Calculated properties

We ran HSE on Ag1 La1 Zn2 [R-3m] (remark: doubtful: it includes the strain energy of another functional's geometry) and found that its enthalpy of formation is -0.3 eV per atom. When Mo1 Ni1 [P21/m] is calculated with DFT-LDA, the enthalpy of formation is -0.1 eV per atom.